Computed values

ordered Ge0.4375Si0.5625 (Pm, monoclinic), valence-band holes by HSE06 with spin–orbit coupling => 600 K Seebeck coefficient when doped to 1e+18 carriers per cubic centimeter 544 μV K⁻¹, 600 K Seebeck coefficient when doped to 1e+19 carriers per cubic centimeter 349 μV K⁻¹, 600 K Seebeck coefficient when doped to 1e+20 carriers per cubic centimeter 174 μV K⁻¹, 600 K Seebeck coefficient when doped to 1e+21 carriers per cubic centimeter 56 μV K⁻¹
BaTi4O9 (Pmmn), holes by r2SCAN with spin–orbit coupling (remark: The holes are so heavy that they may hop rather than move in bands, which the calculation assumes) => 600 K Seebeck coefficient when doped to 1e+18 carriers per cubic centimeter 839 μV K⁻¹, 600 K Seebeck coefficient when doped to 1e+19 carriers per cubic centimeter 641 μV K⁻¹, 600 K Seebeck coefficient when doped to 1e+20 carriers per cubic centimeter 443 μV K⁻¹, 600 K Seebeck coefficient when doped to 1e+21 carriers per cubic centimeter 247 μV K⁻¹